Calculated properties

r²SCAN gives CsPbIrH6 (No. 156) a static dielectric constant ε0 of 18.3.

PBEsol gives CaP2N4 (No. 9) a static dielectric constant ε0 of 11.8.

r²SCAN gives LiNbO3-type ZnSnO3 (R3c) (+3% uniaxial strain along [1-100]) a static dielectric constant ε0 of 16.8.

PBEsol predicts that MgBeGe2P4 (No. 82) (keeping the MgBeSn2P4 lattice) (remark: doubtful) has a static dielectric constant ε0 of 14.0.

PBEsol predicts that MgCdSSe (P3m1) (+2% biaxial strain in the (0001) plane) (remark: doubtful) has a static dielectric constant ε0 of 8.8.

r²SCAN+D3(BJ)-ATM predicts that aluminium tetraoxycarbide (No. 36) has a static dielectric constant ε0 of 5.9.

r²SCAN gives FrLuS2 (No. 194) a static dielectric constant ε0 of 12.0.

r²SCAN predicts that BaCl4 (No. 2) has a static dielectric constant ε0 of 9.6.

PBEsol predicts that Na3LiCl2I2 (C2) has a static dielectric constant ε0 of 4.7.

r²SCAN predicts that BaAgIBr2 (No. 12) has a static dielectric constant ε0 of 8.1.

r²SCAN gives Zr3GeO8 (I-42m) (+1.5% shear strain between [001] and [110]) a static dielectric constant ε0 of 22.9.

PBEsol predicts that R-niobia (under uniaxial strain of +2% in the [010] direction) has a static dielectric constant ε0 of 30.1. When unstrained Nb2O5 (amorphous) is measured, the static permittivity is 41.4 (ac value).

PBEsol gives calcium metaplumbate (No. 12) (remark: doubtful) a static dielectric constant ε0 of 13.2.

PBEsol predicts that Rb2SiH6 (No. 225) has a static dielectric constant ε0 of 5.9.

PBEsol gives AcScSeO6 (No. 149) (keeping the AcScTeO6 lattice) a static dielectric constant ε0 of 18.6.

PBEsol predicts that calcium zinc oxysulfide (No. 186) has a static dielectric constant ε0 of 10.9.

r²SCAN predicts that Cd3PFI2 (No. 6) (remark: doubtful: this method may have relaxed the cell to another structure than the given one) has a static dielectric constant ε0 of 10.7.

PBEsol gives Ca6S5Se (No. 12) (at 2 GPa) a static dielectric constant ε0 of 11.2.

PBEsol predicts that Ba3In2O6 (No. 139) (-1% isotropic strain within the (110) plane) has a static dielectric constant ε0 of 27.4.

PBEsol predicts that 10H-zinc(II) sulfide (No. 186) (-0.8% isotropic strain within the (0001) plane) has a static dielectric constant ε0 of 8.9. In experiments on unstrained ZnS (phase not stated), the static permittivity is 8.7 (polycrystal, 298 K, DC).

PBEsol predicts that B4 magnesia has a static dielectric constant ε0 of 6.2. Measurements on MgO (cubic, Fm-3m) find a static permittivity of 9.65 (298 K).

r²SCAN+D3(BJ)-ATM gives SrInAlTe4 (P4/nbm) a static dielectric constant ε0 of 11.2.

r²SCAN predicts that pyrochlore lutetium digermanate (No. 227) has a static dielectric constant ε0 of 18.3.

PBEsol gives Sr2Hf3O8 (No. 12) a static dielectric constant ε0 of 15.0.